Simulation summary

DFT-HSE06 gives a neutral W vacancy (site 1 of 3) in TaNbW6 (space group P4/mmm) (32-atom cell) a density of states within about 0.4 eV of the Fermi energy of 0.469 states/eV per atom. DFT-PBEsol predicts that Ti12Cu3Ni (space group I4/mmm) has a heat of formation of -0.10 eV per atom.